First-principles data

| Formula | Space group | Method | Result |
|---|---|---|---|
| Zn3WN4 | P63mc | r²SCAN | density 7.44 g/cm³; energy above competing phases -184 meV/atom; cohesive energy 4.36 eV/atom |
| AlSCl7 | R3m | r2SCAN+D4 | energy of formation -1.01 eV/atom |